Computed values

With rVV10, we obtain for C₁₄H₁₄Cl₂N₂OZn (P1̄) (remark: doubtful: the cell isn't fully relaxed) a computed electronic band gap of 1.82 eV.
With HSE12s, we obtain for MnCo₃ (P6̄m2) a computed electronic band gap of 0.00 eV.
Calculations on KIrF6 (R-3m) with mBJ yield a computed electronic band gap of 1.39 eV.
With GW (G0W0 from HSE06), we obtain for Ag₂HfSeO₆ (Fm3̄m) a computed electronic band gap of 3.59 eV.
Calculations on La2NiCuGe2 (P-6m2) (+2% biaxial strain in the (0001) plane, other dimensions held) with BEEF-vdW yield a computed electronic band gap of 0.00 eV.
Calculations on CdI2-type SiS₂ (P3̄m1) with N12 yield a computed electronic band gap of 1.59 eV.
With hybrid DFT (HSE06), we obtain for NiSbSe₄ (C2/m) a computed electronic band gap of 0.00 eV.
With OFR2, we obtain for Y₆CoBiSb (P6̄) (+3% biaxial strain in the (10-10) plane, other dimensions held) a computed electronic band gap of 0.00 eV.